BaMg₂(SO₄)₃ (space group R3̄c) by HSE => calculated E_g^dir 7.26 eV
I-copper tungsten sulfide by r²SCAN+rVV10 => calculated E_g^dir 1.94 eV
CuSi₂P₃ (space group Imm2) by HSE => calculated E_g^dir 0.26 eV
Li₂B₃N₃Te (space group P321) by HSE => calculated E_g^dir 3.38 eV
2H-barium cobaltite by r²SCAN+U => calculated E_g^dir 1.44 eV
SmThNF₄ (space group R3̄m) by GGA-PBEsol (remark: 4f levels left out) => calculated E_g^dir 2.13 eV
BaCCl (space group C2/m) by r²SCAN => calculated E_g^dir 4.06 eV
rubidium gallium hydride (RbGaH₂) (space group Pnma) by HSE => calculated E_g^dir 2.19 eV
tetragonal copper(I) iodide by HSE06+D3 => calculated E_g^dir 2.87 eV, ρ 6.37 g/cm³, signed distance to the hull of all other phases (positive above) 15 meV/atom [observed: CuI (F-43m): band gap = 3.0 eV (approximate); CuI (marshite, F-43m): density = 5.63 g/cm³]
mercury cadmium fluoride (HgCd₂F₆) (space group Immm) by HSE => calculated E_g^dir 4.05 eV
copper zirconium sulfide (Cu₄ZrS₄) (space group I4̄2m) by HSE => calculated E_g^dir 2.91 eV
HfNAt (space group Pmmn) by HSE => calculated E_g^dir 1.95 eV
sodium copper niobium oxide (NaCuNb₂O₆) (space group C2/m) by HSE => calculated E_g^dir 2.96 eV
CdGeO3 ilmenite (space group R-3) by HSE => calculated E_g^dir 3.59 eV
NbOCl2 (space group C2/m) by r²SCAN+rVV10 => calculated E_g^dir 1.01 eV
gold actinium oxide (AuAcO₂) (space group R3̄m) by HSE => calculated E_g^dir 3.57 eV